First-principles data

PBE gives orthorhombic Fe10Re2Ho (space group Immm) an enthalpy of formation of -0.04 eV/atom.
PBE predicts that hexagonal TiNbSi2 (space group P-6m2) has an enthalpy of formation of -0.40 eV/atom.
PBE+D3(BJ) gives monoclinic SnZrSe4 (space group P2/m) an enthalpy of formation of -0.79 eV/atom.
r2SCAN gives tetragonal VRuO4 (space group P-42_1m) (remark: doubtful: it includes the strain energy of another functional's geometry) an enthalpy of formation of -1.94 eV/atom.